{"compound": "elementary step CH₃CH₂I* → CH₂CH₂I* + H* on PF₃-covered Ru(0001) with 2.9 preadsorbed PF₃ per nm²", "system": "supercell area of 1.02 nm²", "method": "harmonic transition-state theory on RPBE//rev-vdW-DF2", "remark": "any barrier to entering the layer is left out", "log10 of the reactive sticking probability at 300 °C, assuming no blocking by the layer": -11.8}
{"compound": "the reaction MoH2Cp2* → MoH2(cyclo[CCHCHCHCH])(Cp)* + H* on Mo(321) precovered with 10.8 H per nm²", "system": "1.67 nm² cell", "method": "harmonic transition-state theory on r2SCAN+rVV10//rev-vdW-DF2", "remark": "the same calculation in rev-vdW-DF2 missed its lab check on clean surfaces' barriers; may be too fast, as any rise to the separated fragments isn't counted", "log10 of the reactive sticking probability at 300 °C, assuming no blocking by the layer": 0.0}
{"compound": "*Rh(CH₂CHCH₂)₃ → *Rh(CH₂CHCH₂)₂ + *CH₂CHCH₂ on Rh(111) (CH₂CHCH₂ precoverage 1.9 nm⁻²)", "system": "supercell area of 1.57 nm²", "method": "harmonic transition-state theory on optB88-vdW//rev-vdW-DF2", "remark": "the same calculation in rev-vdW-DF2 missed its lab check on clean surfaces' barriers; the barrier may be far too high, as the path may not begin at the reactant's lowest pose; any barrier to entering the layer is left out; DFT didn't follow the whole path; may be too fast, as any rise to the separated fragments isn't counted", "log10 of the reactive sticking probability at 300 °C, assuming no blocking by the layer": 0.0}
{"compound": "elementary step N₂H₄* → NH₂NH* + H* on PF₃-covered Ir(111) with 2.9 preadsorbed PF₃ per nm²", "system": "supercell area of 1.03 nm²", "method": "harmonic transition-state theory on rev-vdW-DF2", "remark": "this method missed its lab check on clean surfaces' barriers; any barrier to entering the layer is left out", "log10 of the reactive sticking probability at 300 °C, assuming no blocking by the layer": 0.0}